compound & system & theory & remark & decadic logarithm of the ZPVE-corrected rate constant of the reverse reaction in s⁻¹ at 125 °C & decadic logarithm of the ZPVE-corrected rate constant of the reverse reaction in s⁻¹ at 400 °C \\
\hline
threefold-coordinated Si atom (O_3≡Si•) near the interface of SiO2 on polar 4H-SiC faces & 4.6 Å into the amorphous SiO2 from interface 1, the Si face, (0001), of 4H-SiC against SiO2, total charge 0, reaction: Si-H + HCl → Si-Cl + H2 & HISS + transition-state theory with a kT/h prefactor & one path at one site in one model; an end point may not be fully relaxed; the products have a lower arrangement; not checked against measurements & -18.5 & -5.4 \\
N vacancy near the interface of Si3N4 deposited on the polar faces of GaN & 6.0 Å into the GaN from interface 2, the N face, (000-1), of GaN against Si3N4, total charge +2, reaction: H in the N vacancy → the vacancy + H on a nearby anion & HISS + transition-state theory with a kT/h prefactor & one path at one site in one model; the products have a lower arrangement; not checked against measurements & -2.6 & 4.0 \\
near-interface Si dangling-bond defect (two Ge neighbors, one O neighbor) in HfO2/SiO2/strained Si0.75Ge0.25(001) (lattice-matched in plane to Si) & 0.4 Å into the Si0.75Ge0.25 from interface 4, the lower (001) face of Si0.75Ge0.25 against SiO2, total charge -1, reaction: Si-H + H in a bond of the channel → bare Si + H2 & HISS + transition-state theory with a kT/h prefactor & one path at one site in one model; the bonds that change differ from those named; the products have a lower arrangement; the same calculation in HSE06 missed its lab check & 3.7 & 7.7 \\
threefold-coordinated In atom (two P neighbors, one O neighbor, one dangling bond) near the HfO2/In-terminated InP(001) interface & 0.9 Å into the InP from interface 2, the lower cation-terminated (001) face of InP against HfO2, total charge +1, reaction: In-H + H on an anion → bare In + H2 & r2SCAN + transition-state theory with a kT/h prefactor & one path at one site in one model; not checked against measurements & 3.1 & 7.3 \\
O vacancy in the vicinity of the a-InGa3Zn2O8/a-HfO2 interface & 2.6 Å into the amorphous InGa3Zn2O8 from interface 2, total charge +1, reaction: H in the O vacancy → the vacancy + H on a nearby anion & HISS + transition-state theory with a kT/h prefactor & one path at one site in one model; the products have a lower arrangement; not checked against measurements & 9.3 & 11.0 \\
a regular Ge-Ge bond near the interface of nitrided GeO2 on Ge(001) & 1.1 Å into the Ge from interface 2, total charge +1, reaction: Ge-H-Ge → Ge-Ge + H on a nearby anion & HSE06 + transition-state theory with a kT/h prefactor & one path at one site in one model; the products have a lower arrangement; not checked against measurements & -16.4 & -4.2 \\
O vacancy in the vicinity of the a-SiO2/a-HfO2 interface & 5.5 Å into the amorphous HfO2 from interface 1, total charge 0, reaction: the O vacancy + H2 → 2 H on its cations & HISS + transition-state theory with a kT/h prefactor & one path at one site in one model; not checked against measurements & -17.2 & -4.7 \\
a Ga dangling bond (backed by two As and one O) near the interface of Al2O3 on cation-terminated In0.5Ga0.5As(001) & 0.5 Å into the In0.5Ga0.5As from interface 1, the upper cation-terminated (001) face of In0.5Ga0.5As against Al2O3, total charge 0, reaction: Ga-H → bare Ga + H in a nearby bond & RPBE + transition-state theory with a kT/h prefactor & one path at one site in one model; the bonds that change differ from those named; the products have a lower arrangement; not checked against measurements & 8.9 & 10.7 \\